Simulation summary

formula & space group & system & functional & result \\
\hline
C & Fd-3m, cubic & substitutional Li dopant, charge +1, 2 unpaired electrons, Li relaxed off the site & r2SCAN meta-GGA & d(Li–C) for the 3 closest C neighboring Li or its starting site 1.73 Å; d(Li–C) for the 4th closest C atom among the neighbours of Li and of its initial site 2.17 Å \\
3C-SiC & F-43m, cubic & C-site Li, charge +3, Li relaxed off the site, like an interstitial beside a vacancy & r2SCAN meta-GGA & d(Li–C) for the 3 closest C neighboring Li or its starting site 1.94 Å; longitudinal force constant between Li and each of the 3 nearest C atoms neighboring it or its starting site 4.7 eV/Å²; d(Li–Si) for the 3 closest Si neighboring Li or its starting site 2.31 Å; longitudinal force constant between Li and each of the 3 nearest Si atoms neighboring it or its starting site 4.4 eV/Å²; Li–Si distance (4th to 6th nearest Si among the neighbors of Li and of its initial site) 2.35 Å; Li–Si stretching force constant for the 4th to 6th nearest Si among the neighbors of Li and of its initial site 3.6 eV/Å² \\